SCAN+rVV10 predicts that NiGe (P4/nmm) has a N(E) within ~0.2 eV of E_F of 0.296 states/eV per atom and a mean carrier speed at the Fermi energy of 6.239 10⁵ m/s.
DFT-PBEsol gives Nb3CN2 (I4/mmm) a N(E) within ~0.2 eV of E_F of 0.440 states/eV per atom, a VRH shear modulus G of 173.6 GPa, a Hill Young's modulus E_H of 441.3 GPa, an elastic stiffness coefficient c11 of 559.2 GPa, an elastic stiffness coefficient c12 of 297.7 GPa and an elastic stiffness coefficient c13 of 118.7 GPa.
DFT-HSE06 predicts that BaMgSi3 (I-4m2) has an elastic stiffness coefficient c33 of 59.84 GPa, an elastic stiffness coefficient c44 of 12.86 GPa, a Poisson's ratio (Voigt–Reuss–Hill average) of 0.371, a v_L (polycrystal) of 4.405 km/s, a transverse elastic wave velocity in the polycrystal of 1.994 km/s and a θ_D^el of 237.9 K.
DFT-PBEsol predicts that TiGe3C4 (P3m1) has a θ_D^el of 618.6 K.
DFT-PBEsol gives La2RhNi2 (Immm) a mean atomic volume of 18.9 Å³/atom.
TM predicts that ZnTe has a calculated smallest direct gap of 1.614 eV. Experiment gives it a band gap of 2.26 eV (bulk).
DFT-PBEsol gives CuAsSe (Pnma) (constrained to the CuAsTe lattice) a N(E) within ~0.4 eV of E_F of 0.188 states/eV per atom.
DFT-PBEsol predicts that Ca4SiGeO8 (F222) has a bulk modulus of 101 GPa.
DFT-HSE06 predicts that MgCd3Hg2S6 (P3m1) (uniaxially strained by +1.6% along [11-20], zero transverse strain) has a ⟨d_NN⟩ of 2.539 Å, a minimum distance from Mg to its nearest neighbors of 2.466 Å and a maximum distance from Mg to its first-shell neighbors of 2.517 Å.
DFT-HSE06 predicts that CuHg2InSe4 (I-4) (ε_biax = -0.5% in the (001) plane) has a calculated band-gap energy of 0.29 eV.
DFT-r2SCAN gives SmSb2O4Br (P4/mmm) a heat of formation of -2.02 eV per atom.
DFT (LDA) gives CaNi3Al2 (P6/mmm) a heat of formation of -0.52 eV per atom.